Simulation summary

PBE0-D3(BJ) predicts that the gas-phase reaction Ti(OiPr)4 + H2S → Ti(OiPr)3(SH) + iPrOH has an imaginary frequency of the transition state (absolute value) of 829 cm-1, a S···H separation in the TS structure for the bond undergoing scission of 1.607 Å, a Ti···O separation in the TS structure for the bond undergoing scission of 1.967 Å, an internuclear distance of the partially formed O-H bond in the activated complex of 1.222 Å and an internuclear distance of the partially formed Ti-S bond in the activated complex of 2.882 Å.
ωB97M-V/C-PCM//B3LYP-D4 gives the aqueous hydrolysis of the Si-O bond of Si(OSiH3)2(NH2)-OSiH3 (SiON cluster model) assisted by H3PO4 (explicit solvation by 3 further H2O, 1 mol dm⁻³ etchant, by an associative mechanism) (remark: this method missed its lab check; the change with temperature is unreliable) a log10 of the pseudo-first-order Eyring rate constant per bond in s⁻¹ at 80 °C and 1 mol/L etchant of 5.3 and a log10 of the pseudo-first-order Eyring rate constant per bond in s⁻¹ at 160 °C and 1 mol/L etchant of 4.7.
harmonic transition-state theory on rev-vdW-DF2 gives the reaction CHCHCHCHCH* + O* → CHCHCHCHC* + OH* on Co(0001) (remark: this method missed its lab check on barriers) a log10 of the site-normalized forward rate constant in s⁻¹ at unit coverages, 200 °C of 2.3, a log10 of the site-normalized forward rate constant in s⁻¹ at unit coverages, 300 °C of 4.3, a log10 of the site-normalized forward rate constant in s⁻¹ at unit coverages, 400 °C of 5.6 and a 300 °C reverse rate constant per site at unit coverages, log10(k/s⁻¹) of 5.3.
r2SCAN+rVV10 gives H-terminated Si(100)-(2×1), one H per dimer atom, after substituting Br for 3.4 H per nm² (simulation cell with a 1.18 nm² cross-section parallel to the surface) a ⟨q_Bader⟩ before modification, surface Si sites taking up 1 added Br of 0.68 e, a post-modification mean Bader charge of surface Si bound to 1 added Br of 0.54 e, a ⟨d(Si–Si)⟩ of the intact back bonds before modification for surface Si bonded to 1 of the added Br atoms of 2.373 Å and a mean d(Si–Si) of intact back bonds, post-modification, surface Si with 1 added Br of 2.373 Å.